compound, space group, system, method, remark, result
Cu_i in a-C:H with 36 at.% H, -, "net charge 0, mean of per-cell minimum-energy sites", HSE06 on r2SCAN geometries, not checked against measurements; the glass is a bond-switching model; the glass settled further in some cells, solution energy (against a free Cu atom) -1.34 eV
hexagonal pentatitanium trisilicide, "P6_3/mcm, hexagonal", interstitial Co atom (Co_i), RPBE on r2SCAN geometries, not checked against measurements, solution energy (against bulk Co) 0.53 eV